First-principles data

With DFT-r2SCAN, we obtain for a substitutional P dopant in Si (doped with 6.25% phosphorus) a unit-cell edge length a of 5.419 Å, a mean distance between the dopant and its 4 nearest neighbours of 2.362 Å and a ΔV/V (per-atom volumes) of -1.392 %.
With rVV10, we obtain for ZnWO4 (C2/c) a unit-cell edge length a of 6.541 Å, a unit cell dimension b of 12.69 Å, a cell parameter along the c axis of 4.827 Å, a crystal density of 6.994 g/cc, a mean NN distance of 1.867 Å and a lattice angle β of the conventional cell of 132.1 deg. When ZnWO4 (P2/c) is measured, the density is 7.8 g/cm³ (experimental density).
With DFT-PBEsol, we obtain for Zn substituting for Al in Mg2AlIn (P2/m) (1 in 8) a unit-cell edge length a of 5.138 Å, a unit cell dimension b of 3.202 Å, a cell parameter along the c axis of 5.479 Å, a mean distance between the dopant and its 12 nearest neighbours of 3.094 Å and a ΔV/V (per-atom volumes) of -0.345 %.
Calculations on Co₂O₄Si (I4₁/amd) with DFT-PBE yield a unit-cell edge length a of 5.759 Å and a cell parameter along the c axis of 8.143 Å.